Formula & Space group & System & Functional & Volume per atom [Å³ per atom] \\
\hline
ZnNa$_{2}$KH$_{5}$ & Immm & (001) plane strained biaxially by -1.5% & r2SCAN & 13 \\